Calculated properties

## Tc2Mo2Li3NaO12 (space group Pn-3, no. 201)
r²SCAN results
magnetic moment: 0.00 μB per atom

## InSn3Sb (space group Imm2)
r2SCAN+rVV10 results
magnetic moment: 0.00 μB per atom

## Si2Bi2Se (space group P-1, no. 2)
r2SCAN+rVV10 results
magnetic moment: 0.00 μB per atom

## Zn4Sn5Bi6Te (space group F-43m)
r2SCAN+rVV10 results
magnetic moment: 0.00 μB per atom

## A-type dicerium trioxide
r2SCAN+U results
magnetic moment: 0.00 μB per atom

## Hf2TiN4 (hafnium titanium nitride) (space group Cmc21, no. 36)
r²SCAN results
magnetic moment: 0.00 μB per atom

## BaSe3 (barium triselenide) (space group P-421m, no. 113)
r²SCAN results
magnetic moment: 0.00 μB per atom

## BaClF5 (space group I4/mcm, no. 140)
r²SCAN results
magnetic moment: 0.00 μB per atom